Calculations on Sc2RuCo in P4/mmm with PET-OMAD-S (machine-learned potential) yield a mean atomic volume of 15 Å3/atom. Calculations on pyrite-type GeN2 (at 10 GPa) with r2SCAN (remark: without LO-TO splitting) yield a top zone-centre optical mode of 1019 cm-1. With r2SCAN, we obtain for NiAs-type BaO in P63/mmc a mean atomic volume of 21 Å3/atom. With HISS+SOC, we obtain for SrLa2S2F4 in I4/mmm (+1% biaxial strain in the (001) plane) a mean atomic volume of 18 Å3/atom.